DFT results

cubic RbTl₂Bi intermetallic [#225] by PBE (remark: without LO-TO splitting) → highest zone-center phonon 88 cm-1
AgCuAl [Imm2], at 1.5 GPa by PBEsol → lattice constant a 3.011 Å, lattice constant b 3.225 Å, lattice constant c 8.632 Å, density 7.860 g/cm³, mean distance to the nearest neighbour 2.583 Å, shortest distance from Ag to its first shell of neighbours 2.685 Å
monoclinic cesium barium antimonide CsBaSb₄ [#6], (100) biaxial strain, ε_∥ = +1%, ε_⊥ = 0 by PBE+D3 → density of states within about 0.2 eV of the Fermi level 0.309 states/eV per atom
cubic strontium hafnium lead oxide Sr₂HfPbO₆ [#225] by MACE-MPA-0 (machine-learned potential) → bulk modulus 144 GPa
PbSnSSe, 2D sheet, +1.5% equibiaxial in-plane strain by LDA → mean distance to the nearest neighbour 2.635 Å, height between the outermost atoms 2.723 Å, shortest distance from Sn to its first shell of neighbours 2.547 Å, longest distance from Sn to its first shell of neighbours 2.547 Å
TiGeC2 [P63mc], +1.6% biaxial strain in the (0001) plane by PET-OMat-S+D3(BJ) (machine-learned potential) → volume 13 Å³/atom
rhombohedral indium aluminum oxide InAlO₃ [#161] by PBEsol → lattice constant a 5.153 Å, lattice constant c 13.37 Å, density 6.148 g/cm³, mean distance to the nearest neighbour 1.938 Å, shortest distance from Al to its first shell of neighbours 1.898 Å, longest distance from Al to its first shell of neighbours 1.990 Å
Pt6NiB3 [Cm] by PBE → largest spin moment on one atom 0.000 μB